[PET-MAD-S 1.6 (machine-learned potential)] CsRbTlCl5 (Imm2, No. 44): energy of mixing from Cs2TlCl5 and Rb2TlCl5 in the I4mm structure = 2.558 meV/atom
[PET-MAD-S 1.6 (machine-learned potential)] CsRb3Tl2Cl10 (Pmm2, No. 25) (remark: doubtful: the cell and its end members may not have kept one structure): energy of mixing from Cs2TlCl5 and Rb2TlCl5 in the I4mm structure = 0.838 meV/atom